When perovskite barium metastannate is calculated with r²SCAN+rVV10, the net spin moment is 0.00 μB/atom. When (H3O)Rb2(HSO4)(SO4)·H2O in P1, #1 is calculated with r²SCAN, the net spin moment is 0.00 μB/atom. We ran r²SCAN on PtZrS2 in P3m1, #156 and found that its net spin moment is 0.00 μB/atom. When RbLuHfO4 in C2/m is calculated with r²SCAN, the net spin moment is 0.00 μB/atom. We ran r²SCAN+rVV10 on PbSn2S13 in Cm, #8 and found that its net spin moment is 0.00 μB/atom. When TiMnGa in P-62m, #189 is calculated with r²SCAN, the net spin moment is 0.71 μB/atom. We ran r²SCAN on Ca3Si2P4 in P21/c and found that its net spin moment is 0.00 μB/atom. When Ti2NbGa in I4/mmm, #139 is calculated with r²SCAN, the net spin moment is 0.00 μB/atom.